Simulation summary

DFT-HSE06 predicts that a C vacancy near the interface of nitrided SiO2 on the polar faces of 4H-SiC (3.2 Å into the 4H-SiC from interface 2, the C face, (000-1), of 4H-SiC against nitrided SiO2, at a site bonded to 4 Si) (remark: one site in one model; includes a wider rearrangement of the stack; the carrier is trapped on other atoms nearby; involves a charge that breaks a bond of the interface's own; this method missed its lab check) has a trap energy E$_{T}$ − E$_{V}$ for the +1/0 transition, with E$_{V}$ of 4H-SiC of 1.26 eV, a thermodynamic charge-transition level ε(+1/0) below the conduction-band minimum of 4H-SiC of 1.87 eV, a thermodynamic transition level ε(+1/0) relative to the valence band maximum of amorphous SiO$_{2}$ of 3.57 eV, a trap depth below the conduction band of amorphous SiO$_{2}$, +1/0 transition of 3.90 eV, a trap energy E$_{T}$ − E$_{V}$ for the 0/-1 transition, with E$_{V}$ of 4H-SiC of 2.48 eV and a thermodynamic charge-transition level ε(0/-1) below the conduction-band minimum of 4H-SiC of 0.66 eV.